Crystal	Symmetry	System	Theory	Remark	Surface energy [J/m²]
lead selenite (PbSeO3)	P21/m	(001) surface, 19.2 Å film	GGA-PBE	-	0.11
IrPtGeSi	Pmn21	(010) surface, 11.0 Å film	optB86b-vdW	doubtful: it includes the strain energy of another functional's geometry	2.17
Y3C2I	P-3m1	(11-20) surface, 5.6 Å film	MACE-MPA-0 (machine-learned potential)	-	1.24
WAlAs	I4mm	(110) surface, 4.6 Å film	PET-OMat-S (machine-learned potential)	-	1.41
ScAlN2	R-3m	(11-20) surface, 9.2 Å film	MACE-MPA-0+D3(BJ) (machine-learned potential)	-	3.06
titanium nitride (TiN)	-	(001) surface, 6.3 Å film	GGA-PBE	doubtful: it includes the strain energy of another functional's geometry	1.27
SnSi2CGe2	Cm	(010) surface, 3.7 Å film	GGA-PBE	-	0.58
AuAg3	P63/mmc	(0001) surface, 4.7 Å film	PET-MAD-S 1.6 (machine-learned potential)	-	0.89
Pt2CuAl6	P-3m1	(10-10) surface, 7.2 Å film	GGA-PBE	-	1.50
Ca2OsH6	Fm-3m	(111) surface, 4.1 Å film	GGA-PBE	doubtful: it includes the strain energy of another functional's geometry	0.50
TaNbP2	Imm2	(100) surface, 8.3 Å film	MACE-MPA-0 (machine-learned potential)	-	2.08
AsSbSTe2	C2/m	(010) surface, 8.1 Å film	PET-MAD-S 1.6 (machine-learned potential)	-	0.08
CdZnSe2	P3m1	(11-20) surface, 8.3 Å film	PET-MAD-S 1.6 (machine-learned potential)	-	0.30
TiWSi4	F222	(110) surface, 6.1 Å film	MACE-MPA-0 (machine-learned potential)	-	2.36
B2 MgAg	Pm-3m	(110) surface, 13.9 Å film	GGA-PBE	doubtful: it includes the strain energy of another functional's geometry	0.87
Ag3Cd	P63/mmc	(0001) surface, 7.1 Å film	WC	doubtful: it includes the strain energy of another functional's geometry	0.90
Zn3S2Se	Imm2	(100) surface, 7.6 Å film	Stillinger-Weber (force field)	-	1.08
Ru3Rh	Cmcm	(001) surface, 6.5 Å film	GGA-PBE	-	2.46
TiPtSi	F-43m	(110) surface, 6.3 Å film	GGA-PBE	-	2.08
Sc2TiSiO7	Cm	(010) surface, 13.0 Å film	SevenNet-0 (machine-learned potential)	-	1.19
Al5NP4	Imm2	(100) surface, 5.6 Å film	PET-OMat-S+D3(BJ) (machine-learned potential)	-	1.19
InGa4As5	I-4	(100) surface, 9.1 Å film	DFT-LDA	doubtful: it includes the strain energy of another functional's geometry	1.06
zinc-blende gallium nitride	-	(110) surface, 6.4 Å film	DFT-LDA	doubtful: it includes the strain energy of another functional's geometry	2.09
rock-salt europium monoxide	-	(001) surface, 9.9 Å film	SevenNet-l3i5 (machine-learned potential)	-	0.44